indium(I) sulfide (In₂S) (P31m); BEEF-vdW; computed band gap: 0.0 eV
SnGeS₂Se₂ (Cm), ultrathin sheet, 2 layers; HSE06+D3; computed band gap: 1.0 eV